DFT results

(100)-oriented t-HfO2 surface, 8.8 Å film | r²SCAN | E_vac − E_VBM 5.29 eV
(10-10)-oriented hexagonal CdS surface (No. 186), 3.6 Å film | WC | E_vac − E_VBM 5.84 eV; vs lab value: CdS (phase not stated): ionisation energy 7.26 eV (photothreshold)
CuInSeS (Cc), (010) surface, 11.9 Å film | GGA-PBE | E_vac − E_VBM 4.92 eV
zinc-blende InSb (F-43m), (110) surface, 7.0 Å film | revPBE | E_vac − E_VBM 4.52 eV; vs lab value: ionisation energy 4.77 eV (single crystal, (110) face, 300 K, p-type, 5e14 cm-3, photoelectric emission)
(11-20)-oriented trigonal AlGa2N3 surface (No. 156), 9.5 Å film | DFT-LDA | E_vac − E_VBM 6.02 eV
(110)-oriented AlAs surface, 6.0 Å film | PBE+D3(BJ) | E_vac − E_VBM 5.41 eV; vs lab value: AlAs (F-43m): ionisation energy 6 eV
(110)-oriented cubic CdF2 surface, 5.6 Å film | DFT-LDA | E_vac − E_VBM 7.42 eV; vs lab value: CdF2 (Fm-3m): ionisation energy 11.7 eV (photoemission threshold, Ar-sputtered and annealed surface, UPS)
InBi2SbTe6, isolated sheet | PBEsol+D3(BJ) (remark: doubtful) | E_vac − E_VBM 5.32 eV
(10-10)-oriented hexagonal-diamond Ge surface (No. 194), 13.9 Å film, hydrogen-capped | GGA-PBE | E_vac − E_VBM 4.21 eV
wurtzite SiGe (P63mc), (10-10) surface, 13.5 Å film, hydrogen-capped | GGA-PBEsol | E_vac − E_VBM 4.31 eV
Pt3SeS5, sheet | revPBE (remark: doubtful) | E_vac − E_VBM 6.13 eV
orthorhombic Sn5MgO6 (No. 25), isolated sheet, 1 layer | r²SCAN+rVV10 (remark: doubtful) | E_vac − E_VBM 5.76 eV
(100)-oriented tetragonal SnGeO4 surface (No. 113), 4.7 Å film | DFT-LDA | E_vac − E_VBM 8.22 eV
(010)-oriented monoclinic GeSiO4 surface (No. 9), 4.4 Å film | HSE06@PBE | E_vac − E_VBM 9.74 eV
LiCaP (P-62m), (10-10) surface, 6.0 Å film | HSE06@PBE | E_vac − E_VBM 3.44 eV
Janus SnSSe (P3m1), sheet, 1 layer | optB88-vdW (remark: doubtful) | E_vac − E_VBM 6.54 eV